r2SCAN-D4/SMD//B3LYP-D4 run on transformation of SiF₃(NHSiF₃) plus H₃PO₄ into SiF₃(NH₂) plus SiF₃(OP(O)(OH)₂) under aqueous conditions, in pure water, 1 M undissociated molecules, continuum solvation only (remark: checked against only a few measurements) finished: ΔG at 25 °C = -29.0 kJ/mol
DLPNO-CCSD(T)/CBS//B3LYP-D4 plus ωB97M-V/SMD solvation run on aqueous conversion of CH₃C(O)OOH + SiF₃(Si(GeH₃)(SiH₃)₂) into CH₃COOH + SiF₃(OSi(GeH₃)(SiH₃)₂), in pure water, 1 M undissociated molecules, continuum solvation only (remark: checked against only a few measurements) finished: ΔG at 25 °C = -512.0 kJ/mol
DLPNO-CCSD(T)/CBS//B3LYP-D4 plus ωB97M-V/SMD solvation run on aqueous process that converts HCl + Sc(OH)₂(OScCl₂(H₂O))(H₂O) to ScCl₃(H₂O) + Sc(OH)₃(H₂O), in pure water, 1 M undissociated molecules, continuum solvation only (remark: checked against only a few measurements) finished: ΔG at 25 °C = -7.3 kJ/mol
ωB97M-V/C-PCM//B3LYP-D4 run on aqueous process that converts H₂O₂ + In(OH)₂(OInCl₂(H₂O))(H₂O) to InCl₂(OOH)(H₂O) + In(OH)₃(H₂O), in pure water, 1 M undissociated molecules, continuum solvation only (remark: checked against only a few measurements) finished: ΔG at 25 °C = 55.5 kJ/mol
LC-ωPBE-D3(BJ)/SMD//B3LYP-D4 run on process HF + Ge(GeH₃)(OGeH₃)₃ → GeF(OGeH₃)₃ + GeH₄ in the aqueous phase, in pure water, 1 M undissociated molecules, continuum solvation only (remark: checked against only a few measurements; the continuum hydrates HF too weakly) finished: ΔG at 25 °C = -35.8 kJ/mol
ωB97M-V/C-PCM//B3LYP-D4 run on transformation of Hf(OH)₃(NHHf(OH)₃) into Hf(OH)₃(NH₂) and HfF(OH)₃ by reaction with HF under aqueous conditions, in pure water, 1 M undissociated molecules, continuum solvation only (remark: checked against only a few measurements) finished: ΔG at 25 °C = -116.0 kJ/mol
DLPNO-CCSD(T)/CBS//B3LYP-D4 plus ωB97M-V/SMD solvation run on the aqueous reaction HF + Al(OH)2(AsH2)(H2O) → AsH3 + AlF(OH)2(H2O), undissociated molecules at 1 mol/L in pure water, no explicit solvent (remark: checked against only a few measurements; the continuum hydrates HF too weakly) finished: ΔG at 25 °C = -141.9 kJ/mol
ωB97M-V/SMD//B3LYP-D4 run on process HOCl + SiH(SiH₃)₂(OSiH₃) → HCl + SiH(SiH₃)(OSiH₃)₂ in the aqueous phase, in pure water, 1 M undissociated molecules, continuum solvation only (remark: checked against only a few measurements) finished: ΔG at 25 °C = -443.3 kJ/mol, change in electronic energy on reaction = -448.7 kJ/mol
ωB97M-V/SMD//B3LYP-D4 run on reaction between H₃PO₄ and Ga(OH)₂(OGaCl₂(H₂O))(H₂O) forming P(O)(OH)₂(OGaCl₂(H₂O)) and Ga(OH)₃(H₂O) in aqueous solution, in pure water, 1 M undissociated molecules, continuum solvation only (remark: checked against only a few measurements) finished: ΔG at 25 °C = 9.3 kJ/mol, change in electronic energy on reaction = 10.9 kJ/mol
ωB97M-V/SMD//B3LYP-D4 run on process HF + Si(OH)₃(SiH₂SiH₃) → SiF(OH)₃ + Si₂H₆ in the aqueous phase, in pure water, 1 M undissociated molecules, continuum solvation only (remark: checked against only a few measurements; the continuum hydrates HF too weakly) finished: ΔG at 25 °C = -160.7 kJ/mol, change in electronic energy on reaction = -148.6 kJ/mol
PBE0-D3(BJ)/SMD//B3LYP-D4 run on process HOCl + Ge(OH)₃(GeH₃) → HCl + Ge(OH)₃(OGeH₃) in the aqueous phase, in pure water, 1 M undissociated molecules, continuum solvation only (remark: checked against only a few measurements) finished: ΔG at 25 °C = -265.1 kJ/mol
DLPNO-CCSD(T)/CBS//B3LYP-D4 plus ωB97M-V/SMD solvation run on transformation of Hf(OH)₃(OHfF₂(OH)) into HfF₂(OH)₂ and Hf(OH)₄ by reaction with H₂O under aqueous conditions, in pure water, 1 M undissociated molecules, continuum solvation only (remark: checked against only a few measurements) finished: ΔG at 25 °C = 12.1 kJ/mol